* Ti-Fe-In compound Ti2Fe2In (space group P4/mbm): PBEsol total magnetic moment per atom 0.49 μB per atom